Calculated properties

We ran PET-OMAD-S (machine-learned potential) on Au₂CuIn (space group Fm3̄m, no. 225) and found that its cell volume per atom is 16.6 Å³ per atom. We ran PBEsol+SOC on Mn₄AgC₂As (space group P6̄m2, no. 187) and found that its total magnetic moment per atom is 1.06 Bohr magnetons per atom. When Ba3HfZr2Sb6 (space group C2/m) is calculated with r2SCAN+SOC, the N(E) within ~0.4 eV of EF is 0.232 states/eV per atom. When TaNbCo₃Al₃ (space group P4mm, no. 99) (under biaxial strain of -1% in the (001) plane) is calculated with r2SCAN meta-GGA, the lattice constant a is 3.806 angstrom, the lattice parameter c is 7.526 angstrom, the density is 8.099 g/cm3, the nearest-neighbor distance averaged over all atoms is 2.506 angstrom, the shortest center-to-vertex distance in the Ta coordination polyhedron is 2.419 angstrom and the maximum distance from Ta to its first-shell neighbors is 2.419 angstrom.